AlAgAu2 in Cmmm, #65, keeping the Au2AgZn lattice by r2SCAN -> D(E) averaged from about 0.2 eV below to about 0.2 eV above EF 0.297 states/eV per atom, mean Fermi speed 9.645 10⁵ m/s, Drude plasma energy ħω_p averaged over directions 7.659 eV, direction-averaged ρλ 10.09 10⁻¹⁶ Ω m²
NbBSe in R-3m, -0.75% uniaxial strain along [1-100] by r2SCAN+rVV10 -> D(E) averaged from about 0.2 eV below to about 0.2 eV above EF 0.211 states/eV per atom, energy relative to the unstrained structure 0.714 meV per atom, uniaxial tensile stress (negative in compression) -2.055 GPa
Hf3Al2B4 in R32, +1.6% uniaxial strain along [1-100] by HISS -> D(E) averaged from about 0.2 eV below to about 0.2 eV above EF 0.106 states/eV per atom, energy relative to the unstrained structure 3.186 meV per atom, uniaxial tensile stress (negative in compression) 5.279 GPa
La2ScZrP4 in P2/m by revTPSS -> D(E) averaged from about 0.2 eV below to about 0.2 eV above EF 0.245 states/eV per atom
RhTi2 in I4/mmm, #139, -1.2% biaxial strain parallel to (001) by HSE06 (remark: doubtful: the average over energy may be far from the value at the Fermi level itself, and can even change the other way) -> D(E) averaged from about 0.2 eV below to about 0.2 eV above EF 0.332 states/eV per atom
ErSF in P4/nmm, #129 by PBEsol (remark: not the ground state) -> D(E) averaged from about 0.2 eV below to about 0.2 eV above EF 2.082 states/eV per atom, spin polarization around the Fermi energy -93.22 %, maximum local spin moment 2.722 Bohr magnetons
CuY2Lu in P4/mmm, #123 by PBEsol -> D(E) averaged from about 0.2 eV below to about 0.2 eV above EF 1.386 states/eV per atom, mean Fermi speed 2.628 10⁵ m/s, Hill shear modulus 27.08 GPa, modulus of elasticity (Hill average) 69.51 GPa, elastic tensor component C11 95.16 GPa, elastic tensor component C12 30.89 GPa
InAgZn in P4/nmm, #129 by optB88-vdW -> D(E) averaged from about 0.2 eV below to about 0.2 eV above EF 0.263 states/eV per atom